Crystal; Symmetry; Case; Functional; Remark; Result; lab value
B2 NiAl; -; -; DFT (PBE); doubtful: it includes the strain energy of another functional's geometry; formation energy -0.66 eV per atom; formation enthalpy = -118.5 kJ/mol (298 K)
rhombohedral GeSe; -; neutral missing selenium atom (v_Se), selenium-rich, 32 atoms/cell; rev-vdW-DF2; doubtful: it includes the strain energy of another functional's geometry; E_form 1.99 eV; -
TiTaAl4; Amm2; (010)-oriented surface, 5.8 Å thick film; DFT (PBEsol); -; density of states within about 0.2 eV of the Fermi energy 0.625 states/eV per atom; -
Hf2SSeTe2; Cm; phosphorus atom occupying a sulfur lattice site (P_S) (site 2 of 2), on 1 of 4 sublattice sites; PBE+D3(BJ); -; density of states within about 0.4 eV of the Fermi energy 0.226 states/eV per atom; -
AgAs2; Pnnm; (001)-oriented surface, 9.1 Å thick film; PET-OMAD-S (machine-learned potential); -; surface formation energy 0.63 J/m2; -
Y2LaScSi4O14; C2; -; RPBE; doubtful: it includes the strain energy of another functional's geometry; alloy formation enthalpy from the C2 parent compounds YScSi2O7 and YLaSi2O7 19.94 meV atom⁻¹; -
CaMn2Se4; Fd-3m; -; MACE-MPA-0 (machine-learned potential); not the ground state; formation energy -0.77 eV per atom; -
MgZnO2; P3m1; (11-20)-oriented surface, 8.2 Å thick film; DFT (PBEsol); -; conduction band minimum below the vacuum level 3.60 eV; -
ZrMoS4; P-6m2; -; optB86b-vdW; -; density of states within about 0.4 eV of the Fermi energy 0.198 states/eV per atom; -
tetragonal ZrAl3; -; (100)-oriented surface, 8.0 Å thick film; DFT (r2SCAN); -; density of states within about 0.2 eV of the Fermi energy 0.460 states/eV per atom; -
Cu2TeS2Se2; Fmm2; ultrathin sheet, 1-layer-thick film; DFT (LDA); doubtful; conduction band minimum below the vacuum level 5.32 eV; -
Cs4NaLi3Si2O8; P1; -; MACE-MPA-0 (machine-learned potential); -; bulk modulus B 34 GPa; -
Ge7Si3; Cm; -; DFT (LDA); -; "theoretical largest energy gap near the Fermi level 0.323 eV; theoretical HOMO-LUMO energy gap ΔEHL 0.323 eV"; -
Cd4HgS5; R3m; (11-20)-oriented surface, 8.3 Å thick film; DFT (r2SCAN); -; surface formation energy 0.40 J/m2; -
GeBi2Te4; R3m; neutral missing bismuth atom (v_Bi) (site 1 of 2), 28-atom host supercell, chemical potentials taken from the elemental phases; PET-OMat-S (machine-learned potential); doubtful: it includes the strain energy of another functional's geometry; E_form 1.33 eV; -
LiGaS2; Pna21; (100) surface, 13.1 Å film; PBE0@PBE; -; conduction band minimum below the vacuum level 2.85 eV; -